Formula, Space group, Case, Method, Result
Al1 Ta2 Zn1, "Amm2, orthorhombic", "(001) biaxial strain, ε = +1%", PBEsol, lowest optical phonon at the zone centre (negative if imaginary) 72.22 cm⁻¹
corundum-type vanadium(III) oxide, -, uniaxial strain ε = +2.4% along [0001], SevenNet-0 (machine-learned potential), lowest optical phonon at the zone centre (negative if imaginary) 93.07 cm⁻¹
ordered CdS0.4Se0.6, "R3m, rhombohedral", "(0001) biaxial strain, ε = +1%", HSE06, lowest optical phonon at the zone centre (negative if imaginary) 27.11 cm⁻¹
Bi1 Cd2 In1 O6, "R3, rhombohedral", -, PBEsol, lowest optical phonon at the zone centre (negative if imaginary) 93.00 cm⁻¹
CuCd2AlSe4, I-42m, -, PBEsol, lowest optical phonon at the zone centre (negative if imaginary) 49.56 cm⁻¹; mean lattice thermal conductivity at 300 K 4.066 W/(m K); lattice thermal conductivity across the c axis at 300 K 4.216 W/(m K); lattice thermal conductivity along the c axis at 300 K 3.768 W/(m K); mean lattice thermal conductivity at 300 K with a single isotope of each element 4.111 W/(m K)
Al3 Cu2 La1, "P6/mmm, hexagonal", -, PBEsol, lowest optical phonon at the zone centre (negative if imaginary) 112.4 cm⁻¹
MoPt3Al2, P4/mmm, on the lattice of MoRh3Al2, PET-OMat-S (machine-learned potential), lowest optical phonon at the zone centre (negative if imaginary) 74.03 cm⁻¹
Ge2 Nb1 Ti1, "P2/m, monoclinic", -, HSE06, lowest optical phonon at the zone centre (negative if imaginary) 56.59 cm⁻¹
Ba1 P2 Rh1 Ru1, "I-4m2, tetragonal", -, PBEsol, lowest optical phonon at the zone centre (negative if imaginary) 79.99 cm⁻¹
Be3Zn5S5Se3, P3m1, -, PBEsol, lowest optical phonon at the zone centre (negative if imaginary) 32.51 cm⁻¹; mean electronic relative permittivity 6.293; long-wavelength refractive index (mean over directions) 2.509; birefringence (extraordinary less ordinary index) 0.013
O4 Ra3 Se2 Sr3, "P-1, triclinic", at the lattice parameters of Ra3Sr3S2O4, r²SCAN, lowest optical phonon at the zone centre (negative if imaginary) -37.40 cm⁻¹; mean electronic relative permittivity 4.336; long-wavelength refractive index (mean over directions) 2.082
Pt1 S6 Sn1 Ti1, "R3, rhombohedral", at 6 gigapascals, r²SCAN+D3(BJ), lowest optical phonon at the zone centre (negative if imaginary) -65.95 cm⁻¹